DFT results

[the study of a defect (r2SCAN+rVV10, against HSE06's band edges)] tetragonal Cd3BeTe4 (space group I-42m, tetragonal), H interstitial (H_{i}): mid-gap defect formation energy in the most favourable chemical-potential limit = 1.89 eV
[the study of a defect (r2SCAN, against HSE06's band edges)] tetragonal AgCu2TaTe2S2 (space group I-4m2, tetragonal), H interstitial (H_{i}): mid-gap defect formation energy in the most favourable chemical-potential limit = 1.94 eV
[the study of a defect (r2SCAN+rVV10, against HSE06's band edges)] tetragonal LiAgCdSiS4 (space group I-4, tetragonal), substitutional Pd on the Ag site (PdAg): mid-gap defect formation energy in the most favourable chemical-potential limit = 1.29 eV
[the study of a defect (r2SCAN+rVV10, against HSE06's band edges)] monoclinic Ag2In2Se3S (space group C2, monoclinic), substitutional As on the Se site (AsSe): mid-gap defect formation energy in the most favourable chemical-potential limit = 1.17 eV